formula & symmetry & case & functional & remark & result \\
\hline
tetragonal ZnCdMg$_{2}$S$_{4}$ & #121 & - & DFT-HSE06 & - & lattice thermal conductivity along a at 300 K by the Boltzmann equation in HSE06 11.54 W/(m K); lattice thermal conductivity along b at 300 K by the Boltzmann equation in HSE06 11.54 W/(m K); lattice thermal conductivity along c at 300 K by the Boltzmann equation in HSE06 8.64 W/(m K); free path beyond which half of the heat is carried at 300 K by the Boltzmann equation in HSE06 141.6 nm; mean lattice thermal conductivity with one isotope of each element at 300 K by the Boltzmann equation in HSE06 10.91 W/(m K); share of the heat-carrying phonons' scattering that is by four-phonon collisions at 300 K by the Boltzmann equation in HSE06 9.8 % \\
monoclinic HgNa$_{2}$F$_{6}$ & #14 & no spin & DFT-r2SCAN & - & density 4.71 g/cm³; cohesive energy 2.76 eV/atom \\
BaRh6B4 & P6/mmm & - & DFT-r2SCAN & - & volume 14.4 Å³/atom \\
hexagonal In$_{2}$SrAs$_{2}$ & #194 & - & Boltzmann equation in r²SCAN+rVV10 & without scattering by electrons & ratio of the best direction's lattice thermal conductivity to the worst's at 300 K by the Boltzmann equation in r2SCAN 1.36; lattice thermal conductivity in its worst direction at 300 K by the Boltzmann equation in r2SCAN 4.38 W/(m K); mean lattice thermal conductivity at 300 K by the Boltzmann equation in r2SCAN 5.43 W/(m K) \\
sulvanite-type TaCu$_{3}$S$_{4}$ & - & (110) face & DFT-r2SCAN & - & surface energy 0.65 J/m2 \\
IrZnNd2O6 & P21/c & - & DFT-r2SCAN & - & formation energy -2.44 eV/atom \\
orthorhombic CdHg$_{2}$Se$_{3}$ & #44 & - & r²SCAN+rVV10 & - & net magnetic moment 0.00 μB/atom \\
rhombohedral AlSe & #160 & - & r²SCAN+rVV10 & - & lattice thermal conductivity along a at 300 K by the Boltzmann equation in r2SCAN 35.03 W/(m K); lattice thermal conductivity along b at 300 K by the Boltzmann equation in r2SCAN 35.03 W/(m K); lattice thermal conductivity along c at 300 K by the Boltzmann equation in r2SCAN 1.92 W/(m K); free path beyond which half of the heat is carried at 300 K by the Boltzmann equation in r2SCAN 97.1 nm; mean lattice thermal conductivity with one isotope of each element at 300 K by the Boltzmann equation in r2SCAN 27.33 W/(m K); share of the heat-carrying phonons' scattering that is by four-phonon collisions at 300 K by the Boltzmann equation in r2SCAN 10.1 % \\
orthorhombic ZnLaCsTe$_{3}$ & #63 & (010) face & DFT-r2SCAN & - & ionization energy 3.36 eV \\
tetragonal HgScLa & #129 & - & Meep, on r²SCAN & - & contrast of the mask's dense lines 94.2 %; mask's difference in best focus between two pitches 9.6 nm \\
tetragonal InCuTe$_{2}$ & #122 & gap: HSE06 & r²SCAN+rVV10 with the gap of HSE06, with independent particles & - & thickness for an optical density of 3 at 193 nm 49 nm; film's refractive index n at 193 nm 1.86; film's extinction coefficient k at 193 nm 2.18 \\
monoclinic Ni$_{4}$Zr$_{3}$As$_{4}$ & #6 & - & DFT-PBEsol & - & theoretical band gap 0.00 eV \\
Ag2BeGeO4 & I-4 & - & DFT-r2SCAN & - & shear modulus 32 GPa; Young's modulus 90 GPa \\
In7GaSb8 & F-43m & - & r²SCAN+rVV10 & - & shear modulus 23 GPa; Young's modulus 60 GPa \\
orthorhombic TiLi$_{2}$TeO$_{6}$ & #34 & - & r²SCAN+rVV10 & - & shear modulus 63 GPa; Young's modulus 160 GPa \\
orthorhombic WCs$_{2}$O$_{4}$ & #62 & - & DFT-HSE06 & - & formation energy -2.20 eV/atom \\